Simulation summary

## HfTi2FeOs2Al6 [Imm2]
r2SCAN meta-GGA results
ρ: 8.360 g cm⁻³
mean nearest-neighbour distance: 2.597 Å
lattice parameter along the a axis: 4.333 Å
lattice parameter b: 13.04 Å
lattice parameter c: 6.132 Å
average distance between Os and its 14 nearest neighbours: 2.837 Å

## Ta2CAs [R3m]
r2SCAN meta-GGA results
ρ: 13.19 g cm⁻³
mean nearest-neighbour distance: 2.328 Å
lattice parameter along the a axis: 3.291 Å
lattice parameter c: 18.08 Å
mean bond length between the Ta site and its 3 nearest neighbours: 2.224 Å